Computed values

- (-111)-oriented monoclinic HfO2 with a hydroxylated surface holding 2.3 terminal OH, 2.3 bridged OH and 2.3 H2O per square nanometre, Al atom (in C2H6Al; bonded to 2 C, and to 2 O of the surface) of the adsorbed product of the step O-H* + AlMe3 → O-AlMe2* + CH4, θ = 0.76 nm⁻²: r2SCAN ΔSCF on r2SCAN+rVV10 geometries (remark: its lab check passed, but had no case like this; its calibration, in a metal, may not carry over; the product may have lower forms) Al 2p3/2 binding energy (referenced to the vacuum level of the adsorbate-free surface, calibrated to one measured line) 77.84 eV
- (101)-oriented α-cristobalite SiO2 with a single-silanol surface concentration of 4.9 × 10¹⁴ cm⁻², C atom (in C4H12N2Si; bonded to 3 H and N; one of 3 alike) of the adsorbed product of the step O-SiH(NMe2)2* + H → O-SiH(NMe2)(NMeCH2)* + H2 (earlier: SiH(NMe2)3 binds at O-H and loses NMe2 as HNMe2), θ = 0.61 nm⁻²: PBEsol ΔSCF on r2SCAN+rVV10 geometries (remark: not checked against measurements; the product may have lower forms) C 1s core-level shift (CLS) referenced to C with 3 H and one N as bonded neighbors in the free tris(dimethylamino)silane (3DMAS) molecule 0.11 eV